## gas-phase reaction Si(CH3)3(OCH3) + cyclo[OSiH2OSiH2OSiH2OSiH2] → Si(CH3)3(OSiH2OSiH2OSiH2OSiH2OCH3), second reactant: a molecular model of a siloxane ring of four Si; surface modeled: silica
ωB97M-V//ωB97X-D3(BJ) results
remark: not checked against measurements
enthalpy of reaction at 298 K: -30.4 kJ/mol
reaction free energy ΔG at 100 °C and 1 bar: 36.1 kJ/mol
reaction free energy ΔG at 200 °C and 1 bar: 54.5 kJ/mol
reaction free energy ΔG at 300 °C and 1 bar: 72.9 kJ/mol
reaction free energy ΔG at 400 °C and 1 bar: 91.1 kJ/mol

## the gas-phase reaction CH3CH(CH3)NC(CH3)NC(CH3)CH3 → CH3C(CH3)NC(CH3)NH + CH3CHCH2
ωB97M(2)//PBE0-D3(BJ) results
remark: not checked against measurements
reaction enthalpy at 298 K: 85.6 kJ/mol

## gas-phase reaction TiCpEt3 → TiCpHEt2 + C2H4
PBE0-D3(BJ) results
remark: not checked against measurements
reaction enthalpy at 298 K: 130.9 kJ/mol
ΔrS(298 K, 1 bar): 143 J/(mol K)

## the gas-phase reaction Y(iBu)3 → YH(iBu)2 + Me2C=CH2
r2SCAN-D4//PBE0-D3(BJ) results
remark: not checked against measurements
reaction enthalpy at 298 K: 101.8 kJ/mol

## the gas-phase reaction SiCl(CH3)3 + Si(OH)2(OSiH3)2 → Si(CH3)3(OSi(OH)(OSiH3)2) + HCl, second reactant: a molecular model of a geminal silanol; surface modeled: silica
ωB97M-V//ωB97X-D3(BJ) results
remark: not checked against measurements
enthalpy of reaction at 298 K: -19.0 kJ/mol
reaction free energy ΔG at 100 °C and 1 bar: -8.1 kJ/mol
reaction free energy ΔG at 200 °C and 1 bar: -4.0 kJ/mol
reaction free energy ΔG at 300 °C and 1 bar: 0.3 kJ/mol
reaction free energy ΔG at 400 °C and 1 bar: 4.7 kJ/mol

## the gas-phase ligand exchange PtF6 + AlCl3 → PtClF5 + AlCl2F
ωB97M-V//ωB97X-D3(BJ) results
remark: not checked against measurements; strong spin-orbit coupling is left out
enthalpy of reaction at 298 K: -102.9 kJ/mol
reaction free energy ΔG at 100 °C and 1 bar: -112.5 kJ/mol
reaction free energy ΔG at 200 °C and 1 bar: -115.2 kJ/mol
reaction free energy ΔG at 300 °C and 1 bar: -117.8 kJ/mol
reaction free energy ΔG at 400 °C and 1 bar: -120.5 kJ/mol

## metathesis reaction RhCl3 + AlI3 → RhCl2I + AlClI2 in the gas phase
PW6B95-D3(BJ)//ωB97X-D3(BJ) results
remark: not checked against measurements; a ground state's spin is unsure
enthalpy of reaction at 298 K: -74.7 kJ/mol

## gas-phase reaction TeH(OEt) → TeH(OH) + C2H4
r2SCAN-D4//PBE0-D3(BJ) results
remark: not checked against measurements
reaction enthalpy at 298 K: 69.5 kJ/mol

## gas-phase reaction Ru(acac)2(CO) + SiH3OH → RuH(OSiH3)(acac)2(CO), second reactant: a molecular model of a lone silanol, in its smallest model; surface modeled: silica; acac: acetylacetonate
PW6B95-D3(BJ)//ωB97X-D3(BJ) results
remark: not checked against measurements; the product's new H bridges the metal and a ligand's carbon; a species has a lower, rearranged form
enthalpy of reaction at 298 K: 94.1 kJ/mol

## PtCl2(CO) + CH3CH2I → Pt(C2H5)Cl2I(CO) (gas phase, oxidative addition)
r2SCAN-D4//ωB97X-D3(BJ) results
remark: the same calculation in ωB97M-V missed its lab check on transition metals' reaction enthalpies
enthalpy of reaction at 298 K: -89.2 kJ/mol

## gas-phase reaction Ru(tBu-amd)2(CO)2 + H2 → RuH(tBu-amd)(CO)2 + HtBu-amd, tBu-amd: N,N'-di-tert-butylacetamidinato
ωB97M(2)//PBE0-D3(BJ) results
remark: not checked against measurements
reaction enthalpy at 298 K: 75.9 kJ/mol

## vapor-phase conversion of WO$_2$Cl$_2$ and Zn(C$_2$H$_5$)$_2$ into WO$_2$(C$_2$H$_5$)Cl and Zn(C$_2$H$_5$)Cl by exchange of ligands
r2SCAN-D4//ωB97X-D3(BJ) results
remark: not checked against measurements
enthalpy of reaction at 298 K: -48.9 kJ/mol

## the gas-phase insertion SiHCl3 + SiF2 → SiHF2SiCl3
CCSD(T)//ωB97X-D3(BJ) results
enthalpy of reaction at 298 K: -113.5 kJ/mol

## vapor-phase conversion of TiF$_4$ and SiH$_2$I$_2$ into TiF$_3$I and SiH$_2$FI by exchange of ligands
PBE0-D3(BJ)//ωB97X-D3(BJ) results
remark: not checked against measurements
enthalpy of reaction at 298 K: -6.8 kJ/mol

## abstraction reaction MoCl$_4$ + CH$_3$ → MoCl$_3$ + CH$_3$Cl in the gas phase
ωB97M-V//ωB97X-D3(BJ) results
remark: this method missed its lab check on transition metals' reaction enthalpies
enthalpy of reaction at 298 K: -34.2 kJ/mol
reaction free energy ΔG at 100 °C and 1 bar: -38.6 kJ/mol
reaction free energy ΔG at 200 °C and 1 bar: -39.5 kJ/mol
reaction free energy ΔG at 300 °C and 1 bar: -40.2 kJ/mol
reaction free energy ΔG at 400 °C and 1 bar: -40.7 kJ/mol

## gas-phase reaction TaCl5 + H2S → TaCl4(SH) + HCl
ωB97M-V//PBE0-D3(BJ) results
remark: not checked against measurements
reaction enthalpy at 298 K: 25.9 kJ/mol
Gibbs free energy of reaction at 298 K and 1 bar: 25 kJ/mol
Gibbs free energy of reaction at 500 K and 1 bar: 24 kJ/mol
Gibbs free energy of reaction at 700 K and 1 bar: 23 kJ/mol